Calculated properties

r²SCAN predicts that Y6NiRh5 in Cmmm has a field gradient Vzz (Ni) of 0.39 ×10²¹ V/m², a field gradient's asymmetry (Ni) of 0.09, a quadrupole coupling size (Ni) of 1.54 MHz and a highest NQR line (Ni) of 0.772 MHz.

r²SCAN predicts that LiSr4Tl3 in R-3m has a magnetic moment of 0.0 μB/atom.

r²SCAN predicts that Li4BaN2 in I41/amd has a volume of 15 Å³/atom.

r²SCAN gives K4Ni(N3)6·2H2O in P-1 a formation energy of -0.2 eV/atom.